DFT results

formula & space group & system & method & result \\
\hline
TaMn2Si & Fm-3m & (110) surface, 6.2 Å film & HISS & DOS near E_F (about ±0.2 eV) 0.278 states/eV per atom; spin polarization near the Fermi level -58.30 %; maximum site-projected spin moment 3.604 μ_B \\
manganese disulphide (MnS2) & R-3m & freestanding sheet, 4 monolayers & rVV10 & DOS near E_F (about ±0.2 eV) 0.277 states/eV per atom; spin polarization near the Fermi level -23.28 %; maximum site-projected spin moment 2.856 μ_B; magnetocrystalline anisotropy K per atom (K > 0 for an easy axis) -0.007 meV atom⁻¹; MAE per unit area of the film (positive for easy axis) -0.141 mJ/m²; atomic orbital magnetic moment (most magnetic element) 0.001 μ_B \\
(100) PdAu3In2 surface & C2/m & film thickness 5.9 Å & DFT (LDA) & DOS near E_F (about ±0.2 eV) 0.282 states/eV per atom \\
(11-20) YGaGe surface & P3m1 & film thickness 4.1 Å & r2SCAN+D3(BJ)-ATM & DOS near E_F (about ±0.2 eV) 0.498 states/eV per atom \\
(10-10) PtAu2 surface & P-3m1 & film thickness 12.2 Å & DFT-r2SCAN & DOS near E_F (about ±0.2 eV) 0.462 states/eV per atom \\
palladium(IV) fluoride (PdF4) & Cmce & freestanding sheet, 3 monolayers & MS1 & DOS near E_F (about ±0.2 eV) 0.361 states/eV per atom \\
(100) TiNi4Cu3 surface & I4/mmm & film thickness 3.6 Å & DFT-HSE06 & DOS near E_F (about ±0.2 eV) 0.407 states/eV per atom \\
Zn2In3 & - & (100) film, about 11 Å thick, with Mg for the outermost In & DFT (LDA) & DOS near E_F (about ±0.2 eV) 0.432 states/eV per atom \\